Calculated properties

Y3InIr4O14 [R-3m]
functional: SevenNet-l3i5 (machine-learned potential)
bulk modulus: 191 GPa

CsKTe3 [Cmc21]
functional: PET-OMAD-S (machine-learned potential)
bulk modulus: 16 GPa

Cu4La4AsP3 [Imm2]
functional: PET-OMat-S (machine-learned potential)
bulk modulus: 92 GPa

BaLa3Sr4Zn2 [Amm2]
functional: SevenNet-l3i5 (machine-learned potential)
bulk modulus: 19 GPa

Rh2Cs2SeS3 [Cm]
functional: MACE-MPA-0 (machine-learned potential)
bulk modulus: 60 GPa

Li4Ba2As3P [Amm2]
functional: PET-OMAD-S (machine-learned potential)
bulk modulus: 41 GPa

Nb2TaTi3GeSi2 [Amm2]
functional: DFT-r2SCAN
bulk modulus: 178 GPa

Pb3SnIn2Fe6 [Imm2]
functional: DFT-r2SCAN
remark: not the ground state
bulk modulus: 72 GPa

ScFe2SiC [Cmcm]
functional: SevenNet-l3i5 (machine-learned potential)
bulk modulus: 163 GPa

SnZnCs2TeSe3 [Cm]
functional: PET-OMat-S (machine-learned potential)
bulk modulus: 16 GPa

NiFe2W [I-4m2]
functional: SevenNet-l3i5 (machine-learned potential)
bulk modulus: 285 GPa

H3CdSI3 [P1]
functional: rVV10
bulk modulus: 11 GPa